* amorphous Al2O3 with a Nb3Cu overlayer: r2SCAN with HSE06 band edges (remark: a learned potential made the glass; doubtful) E_F − E_v at the interface 4.48 eV
* Ni2Si/InGaP2(110) metal-semiconductor junction: r2SCAN interface energy E_int 1.23 J m⁻²
* ZrCr2/6H-SiC(000-1) metal-semiconductor junction: r2SCAN with HSE06 band edges (remark: this method failed its lab check) E_c − E_F at the interface 1.57 eV, E_F − E_v at the interface 1.34 eV
* crystalline Mo3Pt on amorphous HfO2 with 7 O/nm² between them: r2SCAN (remark: a learned potential made the glass; this method failed its lab check) effective work function (EWF) 4.853 eV
* Fm-3m CoSi2(111) covered by Fm-3m CaF2(111): r2SCAN+rVV10 (remark: this method missed its lab check) total (electronic + ionic) dielectric constant of the film's bulk phase along the interface normal 7.05, high-frequency relative permittivity ε_∞ of the film's bulk crystal along the interface normal 2.20
* Pm-3m LaAlO3(110) with a Pm-3m ZrRu(110) overlayer: r2SCAN+rVV10 with HSE06 band edges (remark: this method failed a lab check: a barrier's change between two metals on one substrate) E_c − E_F at the interface 0.78 eV, E_F − E_v at the interface 4.09 eV
* Hg0.1875Cd0.8125S/CdS on InP(001): HSE06+SOC conduction-band edge of CdS above that of Hg0.1875Cd0.8125S 0.247 eV, valence-band edge of Hg0.1875Cd0.8125S above that of CdS 0.118 eV, calculated band gap E_g of Hg0.1875Cd0.8125S 1.727 eV, calculated band gap E_g of CdS 2.092 eV
* TiSb2/CdS(0001) metal-semiconductor junction: r2SCAN with HSE06 band edges (remark: this method failed its lab check) E_c − E_F at the interface -0.05 eV, E_F − E_v at the interface 2.21 eV
* AlSb/Al0.5625Ga0.4375Sb interface, pseudomorphic on Al0.6875Ga0.3125Sb(001): HSE06+SOC conduction-band edge of Al0.5625Ga0.4375Sb above that of AlSb -0.080 eV, valence-band edge of AlSb above that of Al0.5625Ga0.4375Sb -0.204 eV, calculated band gap E_g of AlSb 1.516 eV, calculated band gap E_g of Al0.5625Ga0.4375Sb 1.232 eV
* Cmc2_1 Si2N2O(010) with a Fddd TiGe2(010) overlayer: r2SCAN+rVV10 with HSE06 band edges (remark: this method failed a lab check: a barrier's change between two metals on one substrate) E_c − E_F at the interface 4.08 eV, E_F − E_v at the interface 2.57 eV
* F-43m GaAs(111)B covered by Fm-3m PtSn2(111): r2SCAN+rVV10 (remark: this method failed a lab check: work of separation) work of interfacial separation 1.16 J m⁻²
* HfB2/GaN(0001) metal-semiconductor junction: r2SCAN with HSE06 band edges (remark: this method failed its lab check) E_c − E_F at the interface 1.84 eV, E_F − E_v at the interface 1.31 eV